W(110) under 3% of biaxial tension | r²SCAN+rVV10 | d-band centre of top-layer W with respect to EF: 0.07 eV